Calculated properties

Task: estimate the harmonic transition-state theory on rev-vdW-DF2 result for the reaction Al(Me-amd)(CH3)2* → Al(Me-amd)(CH3)* + CH3* on Al/Cu-terminated η2-CuAl(001) (axes b < c < a) (Me-amd: N,N'-dimethylacetamidinate) (remark: this method missed its lab check on barriers).
Answer: log10 of the forward rate coefficient in s⁻¹ at 200 °C 9.1, log10 of the forward rate coefficient in s⁻¹ at 300 °C 9.9, log10 of the forward rate coefficient in s⁻¹ at 400 °C 10.5, 300 °C reverse rate constant per site at unit coverages, log10(k/s⁻¹) 2.6 and reactive sticking coefficient at 300 °C (log10) 0.0

Q: What does r²SCAN give for F_i defect in amorphous In-Ga-Zn oxide, cation ratio In:Ga:Zn = 3:1:1 (site where it relaxes to a fluoride ion in the -1 charge state, F coordinated to two In (2.20, 2.25 Å) and one Zn (2.26 Å), Fermi level at the CBM, referenced to ½F₂) (remark: a learned potential made the glass; not checked against measurements; one site in one model)?
A: The energy of formation for charge state -1 is -2.74 eV.

Task: estimate the GGA-PBEsol result for the band of the Si-O stretch of OH bonded to Si (mixed with the motion of the slab's own bonds; the lower in wavenumber of 2 such; 2 modes per cell) at the reacting site after the step O-H* + Si(nPr)(OMe)3 → O-Si(nPr)(OMe)2* + MeOH on Q³ α-cristobalite SiO₂(101) surface (4.9 SiOH nm⁻²) (slab model with a cell area of 1.6 nm²) (remark: not checked against measurements; the product may have lower forms).
Answer: infrared intensity per cell for polarization perpendicular to the surface 69 km/mol

Q: What does DD-PBE0 on HSE06 geometries give for a Mg atom occupying an Al lattice site paired with an O atom occupying a N lattice site in AlN (charge +1, spin 1/2, about Cs symmetry, nucleus: Al with 4 N at 1.87 to 1.91 Å, 1.91 Å from the atom with the most spin) (remark: the isotropic part lacks core polarization)?
A: The ²⁷Al isotropic hyperfine coupling constant is -26.3 MHz and the axial part b of the aluminum-27 hyperfine interaction (A∥ = A_iso + 2b) is 1.48 MHz.